First-principles data

SrYS2 (R-3m, #166) | r²SCAN, from the optical spectrum | plasma energy of the free electrons 2.71 eV
Ac2ZnO4 (P4/nmm, #129) | HSE06 | computed least direct gap 4.28 eV
Sr3SnN (Pm-3m, #221) | r²SCAN+rVV10 (remark: the magnetic order is undecided) | net magnetic moment 0.08 μB/atom
CoMnO3 (R-3) | r²SCAN+U | net magnetic moment 0.00 μB/atom; vs measured: saturation moment per atom = 0.144 μB (ilmenite, extrapolated to 0 K and infinite field)
ZnThN2 (P6_3/mmc, #194) | r2SCAN | volume 18.2 Å³/atom
α-AlO(OH) | r2SCAN | change of the mean refractive index with pressure 0.44 10⁻³ per GPa | largest stress-optic coefficient 2.05 per TPa | largest acousto-optic figure of merit for longitudinal sound 0.16 10⁻¹⁵ s³/kg | largest Brillouin figure n⁷p²/ρv 20.9 10⁻⁹ m² s/kg
Ni2SbTe2 (R3m) | r²SCAN+rVV10 | density 7.71 g/cm³ | cohesive energy 3.80 eV/atom | states at Fermi level 0.464 per eV per atom
Cs4CaMg3F12 (R-3m, #166) | r²SCAN, of the electrons alone, at long wavelengths | refractive index 1.491 | birefringence 0.008